DFT results

monoclinic BaSrMgSi2O7 (space group P2_1, no. 4) by r2SCAN with spin–orbit coupling -> valence-band spin splitting 0.00 meV, spin splitting of the conduction band 0.00 meV
tetragonal Na3CuBr4 (space group I-42m, no. 121) by r2SCAN with spin–orbit coupling -> valence-band spin splitting 4 meV, spin splitting of the conduction band 0.00 meV
cubic SrCaAgSb (space group F-43m, no. 216) by r2SCAN with spin–orbit coupling -> valence-band spin splitting 12 meV, linear-in-k valence-band spin-splitting parameter 0.99 eV Å, spin splitting of the conduction band 0.00 meV
K2HgCdF6 (space group P21/c) by r2SCAN with spin–orbit coupling -> valence-band spin splitting 0.00 meV, linear-in-k valence-band spin-splitting parameter 0.00 eV Å, spin splitting of the conduction band 0.00 meV, spin-splitting coefficient α for conduction electrons 0.00 eV Å